DFT results

RPBE on rescaled r²SCAN geometries run on cubic Mo in Im3̄m, C_i–Cl_Mo defect pair, 108-site supercell, 2.39 Å apart, sharing no host neighbours, C beside 5 Mo (remark: not checked against measurements; the interaction reaches far, so further shells and periodic images may matter) finished: pair binding energy (positive when binding is favorable) = 0.708 eV
PBEsol on rescaled r²SCAN geometries run on Ru in P63/mmc, Al-N pair (Al on Ru's site and interstitial N), 96-site supercell (remark: not checked against measurements; the interaction reaches far, so further shells and periodic images may matter) finished: E_bind for the most energetically favourable geometry found (positive if bound) = 0.397 eV